First-principles data

an intermediate of the gas-phase ligand exchange TiHBr3 + BH3 → TiH2Br2 + BH2Br, singlet, with both the old and the new bonds
functional: ωB97X-D3(BJ)
boron–bromine distance for the bond that the reaction forms: 2.08 Å
Mayer bond order of the B–Br bond formed in the reaction: 0.81